Computed values

tetragonal Sc5SiSe4(001) in #87; r2SCAN; E_surf: 0.61 J m⁻²
orthorhombic V2Sb24O41(101) in #16; r2SCAN; E_surf: 0.24 J m⁻²
hexagonal intermetallic ZrNi2Be3 in #191, wavelength: 539, thickness: 10; r²SCAN+rVV10, for the best-conducting or the mean polarisation (remark: above a zero of ε1 at 4.23 eV that is too damped to count); energy of the first plasmon for the polarisation of highest conductivity or averaged over polarisations: 18.37 eV
orthorhombic Ho4GeSi3 in #25; r2SCAN; E_f: -0.92 eV atom⁻¹
tetragonal intermetallic Ti4CrBi2 in #140, double counting: fixed, kelvin: 600, wavelength: 365; r²SCAN+DMFT at 600 K with a fixed double counting; energy gap of the paramagnetic phase in the DMFT optical-response calculation: 0.0 eV; reflectance at a wavelength of 365 nm from dynamical mean-field theory: 53 %; absorption coefficient at a wavelength of 365 nm from dynamical mean-field theory: 106.2 per μm; optical spectral weight ratio SW_DMFT/SW_band (0.5 eV cutoff): 104 %; DMFT solar absorptance of a flat metal surface: 45 %; DMFT luminous transmittance of a 10 nm thick metallic film: 20 %
monoclinic scandium hafnium nitride (Sc3Hf2N4) in #12; r2SCAN; D_calc: 7.89 g/cm^3; energy above the convex hull of competing phases: 74 meV per atom; cohesive energy Ec: 6.77 eV atom⁻¹; N(EF): 0.31 per eV per atom
orthorhombic potassium sodium gallium arsenide (K2NaGaAs2) in #72; r²SCAN+rVV10; net magnetic moment μ: 0.00 μB per atom
monoclinic bismuth scandium telluride (BiSc3Te3) in #11; r²SCAN+rVV10; net magnetic moment μ: 0.00 μB per atom
orthorhombic nickel vanadium telluride (NiVTe2) in #53; r²SCAN+rVV10; net magnetic moment μ: 0.00 μB per atom
ZnZr8N4 in I4/m; linear response in r²SCAN; electron-phonon coupling constant: 0.54
orthorhombic intermetallic LaIrIn4 in #63; r²SCAN+rVV10; average volume per atom: 23.5 Å3/atom
trigonal intermetallic Fe5Sn in #164; r²SCAN+rVV10; E_f: 0.03 eV atom⁻¹
defect chalcopyrite mercury thiogallate; Boltzmann equation in r²SCAN; proportion of κL due to wave-like phonon tunnelling at 300 K (Boltzmann equation, r2SCAN): 3.00 %; max-to-min anisotropy ratio of the phonon thermal conductivity at 300 K from r²SCAN BTE calculations: 1.04; smallest eigenvalue of the κL tensor at 300 K (r2SCAN-BTE): 2.30 W/mK; average frequency-normalised phonon linewidth at 300 K (Boltzmann transport, r2SCAN): 2.00 %; mean κ_lat at T = 300 K obtained by solving the phonon Boltzmann equation with r2SCAN force constants: 2.36 W/mK
hexagonal intermetallic RePd3 in #187; r²SCAN+rVV10; spectral width of the hyperbolic region: 0.00 eV; CIELAB chroma: 4; perceptual lightness L*: 85; color coordinate a*: 2; b* component in CIE L*a*b* color space: 3; lowest principal plasma energy: 5.01 eV
cubic TiP (titanium phosphide) in #225, (100) face; r2SCAN; E_surf: 0.72 J m⁻²
rhombohedral MgCN2 (magnesium cyanamide) in #166; AMSET without the carriers' screening of phonons (r²SCAN's bands fitted to HSE06's, with spin-orbit coupling); AMSET hole drift mobility at T = 600 K: 2 cm²/Vs; AMSET power factor S²σ at optimal hole doping at 600 K: 4.6 μW/(cm K²); S (AMSET, p = 10¹⁹ cm⁻³, T = 600 K): 498 μV/K; figure of merit zT at 600 K and optimal hole doping, using an assumed value of κl: 0.22; second-best-axis μp at 600 K computed with AMSET: 2 cm²/Vs; hole POP scattering rate at 600 K (undoped crystal): 518.1 per ps